Simulation summary

With DFT-r2SCAN, we obtain for the (100) surface of C15 GdFe2 in Fd-3m (ending in Gd over 2 Fe) a vacuum work function of 2.69 eV.
Calculations on a monoclinic Sr$_3$ScSb$_3$(010) slab in No. 14 (Sb termination above Sr, half a plane of Sr, half a plane of Sr and ScSb$_2$) with r²SCAN+rVV10 yield an isotropic surface stress f (tensile positive) of 0.0 N/m.
Calculations on H at an interstitial site in tetragonal BeZnSi$_2$As$_4$ in No. 82 (at the allowed chemical potentials that minimize its formation energy) with r²SCAN with HSE06 band edges yield a defect formation energy ΔH$_D$,q (q = +1, E$_F$ = E$_V$) of 1.23 eV, a defect formation energy ΔH$_D$,q (q = 0, E$_F$ = E$_V$) of 2.71 eV and a defect formation energy ΔH$_D$,q (q = -1, E$_F$ = E$_V$) of 2.87 eV.
With r²SCAN+rVV10 with HSE06 band edges, we obtain for a F-for-O substitution in monoclinic BaBi$_2$O$_4$ in No. 12 (Wyck. 4i, x/a = 0.34, y/b = 0, z/c = 0.58) a transition level ε(+/-) measured from the VBM of 3.26 eV and a transition level ε(+/-) measured down from the CBM of 0.46 eV.
With DD-RSH-CAM, we obtain for a Mg-for-Cu substitution in tetragonal AgCu$_2$PSe$_4$ in No. 121 (remark: further charges may be stable) a transition level ε(+/0) measured from the VBM of 1.56 eV and a transition level ε(+/0) measured down from the CBM of 0.01 eV.
With DFT-r2SCAN, we obtain for an olivine-type NaYGeO$_4$(101) slab (half a plane of Na termination above 3 O) a computed surface bandgap E$_g$ of 3.62 eV.
With DFT-r2SCAN, we obtain for F migration by the interstitial mechanism in GaN (wurtzite, charge -1) (remark: this method missed its lab check) a migration barrier along [0 0 1] of 2.03 eV.
Calculations on Sc6WO12 in R-3 with DFT-r2SCAN yield a computed min. direct gap (incl. SOC) of 3.62 eV.
Calculations on a trigonal YHf$_2$N$_3$(10$\bar{1}$2) slab in No. 164 (YHf$_2$N$_3$ termination above YHf$_2$N$_3$) with DFT-r2SCAN yield an outward relaxation of surface N atoms relative to the slab center of 0.01 Å, an outward relaxation of surface Hf atoms relative to the slab center of -0.16 Å and an outward relaxation of surface Y atoms relative to the slab center of 0.05 Å.
With r²SCAN+rVV10 with HSE06 band edges, we obtain for Cd4TeSeS2 in I-42m a p-type Fermi-level pinning energy relative to the valence band maximum of -0.06 eV and an n-type doping limit (E$_{CBM}$ − E$_F$) of -0.75 eV.
Calculations on a weberite-type Ag$_2$ZnAlF$_7$(011) slab (2 F termination above F, from the bulk band edges) with DFT-HSE06 yield an ionization potential of 8.39 eV.
Calculations on a La-for-Ca substitution in orthorhombic CaTi$_2$O$_5$ in No. 55 with DFT-HSE06 (remark: further charges may be stable) yield a transition level ε(+/0) measured from the VBM of 3.79 eV and a transition level ε(+/0) measured down from the CBM of 0.50 eV.